{"formula": "TiCo4Ni4", "sg": "I4/mmm, no. 139", "xc": "PBEsol", "net magnetic moment μ [μ_B/atom]": 0.7}
{"formula": "Mg4FeRh5", "sg": "P4/mmm, no. 123", "xc": "PBEsol+DMFT", "largest screened d-shell local moment in the paramagnetic phase [μ_B]": 2.836, "largest instantaneous d-shell magnetic moment [μ_B]": 2.990}
{"formula": "A15 Ta3Au", "case": "Fe-for-Ta substitution, 1 of 24 replaced", "xc": "HSE06", "remark": "doubtful", "substitution energy E_sub [eV]": 0.3}
{"formula": "Sc5Zn4Al(101) slab", "sg": "P4/mmm, no. 123", "case": "d_slab = 13.0 Å", "xc": "vdW-DF3-opt2", "remark": "doubtful: it includes the strain energy of another functional's geometry", "γ_surf [J m⁻²]": 1.7}
{"formula": "ordered In0.2Al0.8Sb(100) slab", "sg": "I-4, no. 82", "case": "d_slab = 14.8 Å", "xc": "r2SCAN", "remark": "doubtful: it includes the strain energy of another functional's geometry", "γ_surf [J m⁻²]": 1.0}
{"formula": "LaCuCoP2(100) slab", "sg": "I-4m2, no. 119", "case": "d_slab = 3.9 Å", "xc": "HSE06", "electron work function [eV]": 4.0}
{"formula": "BaMgPt2Al(100) slab", "sg": "I-4m2, no. 119", "case": "d_slab = 4.3 Å", "xc": "r²SCAN+SOC", "theoretical band-gap energy [eV]": 0.0}
{"formula": "LuCuIn(10-10) slab", "sg": "P-62m, no. 189", "case": "d_slab = 6.3 Å", "xc": "PBEsol", "γ_surf [J m⁻²]": 1.6}
{"formula": "Li4Cd4TiAg", "sg": "P4/m, no. 83", "xc": "WC", "remark": "doubtful: it includes the strain energy of another functional's geometry", "Li2Cd2Ag–Li2Cd2Ti mixing energy (P4/m endmembers as reference) [meV per atom]": 64.18}
{"formula": "Rb2NaAlH6", "sg": "Fm-3m, no. 225", "xc": "r2SCAN", "cell length a [angstrom]": 8.274}
{"formula": "Ba3Cu2Si4(110) slab", "sg": "C2/m, no. 12", "case": "d_slab = 7.7 Å", "xc": "r2SCAN", "theoretical band-gap energy [eV]": 0.0}
{"formula": "YRhAl4Ge2(11-20) slab", "sg": "R-3m, no. 166", "case": "d_slab = 10.2 Å", "xc": "HSE06", "theoretical band-gap energy [eV]": 0.0}